First-principles data

We ran PBEsol+U on Ca3 Hf1 Mn2 O9 (P-3m1) and found that its highest spin moment of any atom is 2.863 μ_B.

We ran HISS on In3 O6 Sn2 Ti1 (C2/c) and found that its calculated energy gap is 0.00 eV.